Computed values

inward hopping of B at the Rh (110) facet, 1.6 B atoms per nm², from the lowest-energy adsorption site to the lowest-energy subsurface site at depth ≤ 2.15 Å by rev-vdW-DF2 (remark: not checked against measurements) → energy barrier for the entire pathway, neglecting zero-point vibrational energy 0.65 eV, ΔE_ZPE (transition state minus initial state) -0.02 eV, frequency factor at 300 °C 6.4e+12 s⁻¹
RuCp2 adsorbed on fluorinated α-Al2O3(1-102), with 8.2 terminal F and 8.2 bridging F per nm², molecularly adsorbed at 0.82 per nm² by RPBE-D3//r2SCAN+rVV10 (remark: not checked against measurements; the clean slab may have lower forms; the surface is metastable, as it has a lower form; a bond of the surface opens) → adsorption energy, negative when adsorption is favourable -2.49 eV
initially bare Si0.5Ge0.5(100), with buckled dimers (p(2×2)), after adsorbing 4.9 H per nm², reaction 1/2 H2(g) → H(surface), 1.23 nm² cell by rev-vdW-DF2//r2SCAN+rVV10 (remark: r2SCAN+rVV10 missed its lab check on metals; one random arrangement of the alloy) → mean differential reaction energy over the range from zero to this coverage -0.65 eV, incremental reaction energy, averaged from 3.3 per nm² up to this coverage -0.67 eV
(101)-oriented alpha-cristobalite SiO2 with 4.9 Q3 Si-OH surface sites per nm², band of the twist of NH2 bonded to N and Ru (mixed with the bend of NH bonded to N and Ru; rock of NH2 bonded to N and Ru; one mode per cell) at the reacting site after the step O-Ru(EtCp)* + N2H4 → O-Ru(NHNH2)* + EtCpH (earlier: Ru(EtCp)(dmpd) binds at O-H and loses dmpd as Hdmpd; dmpd = 2,4-dimethylpentadienyl), 1.6 nm² surface cell by GGA-PBEsol (remark: not checked against measurements; the product may have lower forms) → integrated IR absorption intensity per cell, polarised along the surface normal 4.0 km/mol
α-GaN, Ru_i center, charge +1, spin 1/2, about Cs symmetry, nucleus: Ru with 6 N at 2.21 to 2.50 Å and 6 Ga at 2.28 to 2.69 Å, part of the defect and with the most spin by PBEsol on HSE06 geometries (remark: this charge is never the stable one) → site spin magnetisation (Voronoi-cell integration) 0.622 electrons
monoclinic HfO2, La_Hf–Lu_Hf complex, charge -1, spin 1/2, about C1 symmetry, nucleus: La with 7 O at 2.24 to 2.45 Å, part of the defect, 2.3 Å from the atom with the most spin by DD-PBE0 on HSE06 geometries (remark: this charge is never the stable one; the isotropic part lacks core polarization) → isotropic part of the ¹³⁹La hyperfine tensor 170 MHz, anisotropic ¹³⁹La hyperfine coupling constant b (A∥ = a + 2b) 52.2 MHz
amorphous-phase ZrO2, one triplet O2 molecule, at one cell's bottleneck, in a ring of 5 Zr and 5 O atoms, centred 1.09 Å from the nearest atom of the undisturbed glass, closest contact O to O 2.15 Å by PBE0-D3(BJ) on r2SCAN+rVV10 geometries (remark: not checked against measurements; a learned potential made the glass; bonds of the glass change; the search can miss sites where the gas takes an electron or reacts; for the intact gas, which may also react with the glass; the gas is partly an ion, which semilocal DFT favours; some of the gas's spin passes to the glass; one of the path's saddles is unconfirmed, so the barrier may be too low; a lower path may be missing) → gas permeation barrier, taken as the maximum insertion energy along the easiest path through the glass with respect to the free gas 5.29 eV, diffusion energy barrier ΔE_diff (top of the easiest pathway through the glass, with the lowest-energy site as zero) 4.36 eV
NH2 on Ge(110) whose top Ge atoms each carry one H, molecularly adsorbed at 0.74 per nm² by rev-vdW-DF2//r2SCAN+rVV10 (remark: not checked against measurements; at best metastable, as a reacted form is lower in r2SCAN+rVV10; a bond of the surface opens) → adsorption energy, negative when adsorption is favourable -1.21 eV
amorphous In-Ga oxide (In:Ga = 2:1), O atom (bonded to 3 In at 2.05 to 2.10 Å), defect-free, quenched sample 6 by r²SCAN (remark: such values missed their lab check; a learned potential made the glass) → nuclear quadrupole coupling constant C_Q of ¹⁷O 4.31 MHz, electric field gradient asymmetry parameter 0.64
near-interfacial V_O defect with one F atom added, a-ZrO2 on a-Al2O3, 0.9 angstroms inside the Al2O3 (amorphous) from interface 1 by HISS (remark: one site in one model; the glass itself may hold the carrier; the same calculation in HSE06 missed its lab check) → (+1/0) charge transition level above the VBM of amorphous ZrO2 5.40 eV
ordered Hf0.5Zr0.5O2 (Pc), Al_Zr–N_O complex, polar o-phase, alternating Hf/Zr (001) layers, q = +1, 3-coordinate O site, defect point group C1 by PBEsol at r2SCAN's lattice → length of the defect's N-O bond 1.408 Å, ⟨d(Al–O)⟩ over 2 O neighbors of the defect Al 1.848 Å
rhombohedral LiNbO3 (R3c), Nb-site vanadium by DD-RSH-CAM → shortest V–O separation, defect charge -3 1.96 Å, V dopant offset from the lattice site at q = -3 0.08 Å
wurtzite AlN, Li_Al–Si_Al complex, charge 0, C1 symmetry, local vibrational mode: the highest of 2, mainly a stretch of N-Si by RPBE at r2SCAN's lattice (remark: may lie within the host's longitudinal optical band) → harmonic frequency 909 cm^-1
bond-breaking step HCHO* → CH2* + oxygen adatom on molybdenum (110) with a preadsorbed N(CH3)2 density of 4.5 nm⁻², supercell area of 1.12 nm² by optB88-vdW//rev-vdW-DF2 (remark: not checked against measurements; the layer rearranges into a higher form than its reference, and a lower one may exist) → ΔE_rxn (species adsorbed separately) -1.58 eV
CuCl(110), reaction Cu* + dmpe(g) → Cu(dmpe)* (dmpe = 1,2-bis(dimethylphosphino)ethane) at a top Cu atom (originally bonded to 3 Cl), 1.60 nm² cell by r2SCAN+rVV10 (remark: not checked against measurements; the whole slab distorted, so it may not be the real surface) → reaction energy of ligand uptake -2.66 eV
aqueous conversion of [Hf(C4H3O6)(H2O)5]⁺ (dodecahedral, singlet, ligand bound by 1 alcohol O and 2 carboxyl O, protonated at alcohol O) to [Hf(C4H4O6)(OH)(H2O)4]⁺ (pentagonal bipyramidal, singlet, ligand bound by 1 alcohol O and 1 carboxyl O, protonated at alcohol O and carboxyl O), balanced by liquid water; ligand, in any protonation state: L-tartrate by LC-ωPBE-D3(BJ)/SMD//B3LYP-D4 with no outer waters (remark: not checked against measurements) → Gibbs energy change under standard-state conditions at 25 °C 2.7 kJ mol⁻¹